Li-Si co-doped wurtzite GaN with 12.5% Li and 25% Si on the cation sites, zero pressure, single Ga30Si12Li6N48 SQS realization, lowest switching path found with all atoms free to move independently, 48 f.u. / r2SCAN (remark: not checked against measurements) / switching barrier Eb: 95.0 meV per formula unit
polar orthorhombic (Pca21) Hf0.5Zr0.5O2, (011) film under -2% biaxial strain, one quasirandom Hf16Zr16O64 supercell, lowest of the unconstrained polarization-reversal paths found, 32 f.u. reversed / HSE06 on r2SCAN+rVV10 geometries (remark: not checked against measurements; the path passes a structure below both polar states) / switching barrier Eb: 24.9 meV per formula unit
Ca-Ti co-doped wurtzite AlN with 8.33% Ca and 8.33% Ti on the cation sites, film orientation (0001), biaxial strain +1%, one Al40Ca4Ti4N48 SQS, switching path: uniform, via layered hexagonal / r2SCAN (remark: not checked against measurements) / switching barrier Eb: 304.7 meV per formula unit / total energy change on polarization reversal with the dopant configuration frozen: 15.2 meV per formula unit / ferroelectric polarization Ps along c, half of the total reversal 2P_s: 121.8 μC cm⁻²
polar o-ZrO2 with 6.25% of the cations replaced by Nd and 1.56% of the O sites left vacant as compensation, (001) thin film, in-plane biaxial strain -2%, one Zr30Nd2O63 quasirandom supercell, homogeneous ferroelectric switching with the path passing through the tetragonal polymorph / PBEsol (remark: not checked against measurements) / switching barrier Eb: 34.7 meV per formula unit / total energy change on polarization reversal with the dopant configuration frozen: 30.0 meV per formula unit / ferroelectric polarization Ps along c, half of the total reversal 2P_s: 50.3 μC cm⁻²
wurtzite GaN with In on 16.7% of the cation sites, (0001) film at +3% biaxial strain, one quasi-random Ga40In8N48 cell, uniform polarization reversal through the layered hexagonal structure / r2SCAN+rVV10 (remark: not checked against measurements) / switching barrier Eb: 412.1 meV per formula unit / total energy change on polarization reversal with the dopant configuration frozen: 0.0 meV per formula unit / ferroelectric polarization Ps along c, half of the total reversal 2P_s: 117.7 μC cm⁻²
polar orthorhombic (Pca21) Hf0.5Zr0.5O2 with Er on 6.25% of the cation sites and compensating vacancies on 1.56% of the O sites, (001) film at +2% biaxial strain, one quasi-random Hf15Zr15Er2O63 cell, uniform polarization reversal with the polar and spacer layers swapping roles / PBEsol (remark: not checked against measurements; probably an upper bound) / switching barrier Eb: 13.9 meV per formula unit
carbon-doped polar orthorhombic ZrO2 (space group Pca2_1), C on 1.56% of anion sites, compensating V_O on 1.56% of O sites, stress-free Zr32CO62 supercell, uniform ferroelectric switching through the tetragonal phase / r2SCAN+rVV10 (remark: not checked against measurements) / switching barrier Eb: 17.1 meV per formula unit / total energy change on polarization reversal with the dopant configuration frozen: -0.1 meV per formula unit / ferroelectric polarization Ps along c, half of the total reversal 2P_s: 46.1 μC cm⁻²
wurtzite AlN alloyed with Y at 33.3% of the cation sites, film orientation (0001), biaxial strain 0%, one Al32Y16N48 SQS, switching path: uniform, via layered hexagonal / HSE06 on r2SCAN+rVV10 geometries (remark: not checked against measurements) / switching barrier Eb: 324.4 meV per formula unit
polar orthorhombic (Pca21) Hf0.75Zr0.25O2 with Ca on 6.25% of the cation sites and compensating vacancies on 3.12% of the O sites, stress-free, one quasi-random Hf23Zr7Ca2O62 cell, uniform polarization reversal with the polar and spacer layers swapping roles / LDA (remark: not checked against measurements) / switching barrier Eb: 60.7 meV per formula unit / total energy change on polarization reversal with the dopant configuration frozen: 49.3 meV per formula unit / ferroelectric polarization Ps along c, half of the total reversal 2P_s: 49.2 μC cm⁻²
Al- and H-doped o-ZrO2 (Pca2₁), Al on 3.12% of cation sites and H on 1.56% of anion sites, fully relaxed at zero stress, one Zr31AlO63H special quasirandom structure, uniform switching path that exchanges the polar and spacer layers / LDA (remark: not checked against measurements) / switching barrier Eb: 38.5 meV per formula unit / total energy change on polarization reversal with the dopant configuration frozen: 16.0 meV per formula unit / ferroelectric polarization Ps along c, half of the total reversal 2P_s: 53.6 μC cm⁻²
polar orthorhombic Hf0.5Zr0.5O2 with Ti substituting for 12.5% of the cations, film orientation (001), biaxial strain 0%, one Hf14Zr14Ti4O64 SQS, switching path: uniform, polar ↔ spacer layer swap / LDA (remark: not checked against measurements) / switching barrier Eb: 57.2 meV per formula unit / total energy change on polarization reversal with the dopant configuration frozen: 0.6 meV per formula unit / ferroelectric polarization Ps along c, half of the total reversal 2P_s: 57.9 μC cm⁻²
polar o-HfO2 with 6.25% of the cations replaced by In and 1.56% of the O sites left vacant as compensation, (001) film under 0% biaxial strain, one quasirandom Hf30In2O63 supercell, lowest of the unconstrained polarization-reversal paths found, 32 f.u. reversed / LDA (remark: not checked against measurements; the path passes a structure below both polar states) / switching barrier Eb: 38.7 meV per formula unit
polar o-Hf0.5Zr0.5O2 with 12.5% of the cations replaced by Sc and 3.12% of the O sites left vacant as compensation, (111) thin film, in-plane biaxial strain 0%, one Hf14Zr14Sc4O62 quasirandom supercell, homogeneous ferroelectric switching with the path passing through the tetragonal polymorph / r2SCAN (remark: not checked against measurements) / switching barrier Eb: 27.7 meV per formula unit / total energy change on polarization reversal with the dopant configuration frozen: 7.0 meV per formula unit / ferroelectric polarization Ps along c, half of the total reversal 2P_s: 40.6 μC cm⁻²
Pca2₁ ZrO2 with Ba on 6.25% and Ta on 12.5% of the cation sites, fully relaxed at zero stress, one Zr26Ta4Ba2O64 special quasirandom structure, uniform switching path that exchanges the polar and spacer layers / r2SCAN+rVV10 (remark: not checked against measurements) / switching barrier Eb: 38.7 meV per formula unit / total energy change on polarization reversal with the dopant configuration frozen: -6.6 meV per formula unit / ferroelectric polarization Ps along c, half of the total reversal 2P_s: 48.5 μC cm⁻²
polar o-HfO2 with 6.25% of the cations replaced by Na and 4.69% of the O sites left vacant as compensation, unstressed, one Hf30Na2O61 SQS, uniform polarization inversion, polar → tetragonal → reversed polar / HSE06 on r2SCAN+rVV10 geometries (remark: not checked against measurements; the path passes a structure below both polar states; the tetragonal structure is distorted) / switching barrier Eb: 10.6 meV per formula unit
polar o-Hf0.5Zr0.5O2 with 3.12% of the cations replaced by Sr and 1.56% of the O sites left vacant as compensation, (111) film with εxx = εyy = +1% in the film plane, one Zr16Hf15SrO63 SQS supercell, homogeneous reversal via space group Pbcm, O atoms traversing the cation planes / r2SCAN (remark: not checked against measurements) / switching barrier Eb: 161.5 meV per formula unit / total energy change on polarization reversal with the dopant configuration frozen: 0.5 meV per formula unit / ferroelectric polarization Ps along c, half of the total reversal 2P_s: 68.0 μC cm⁻²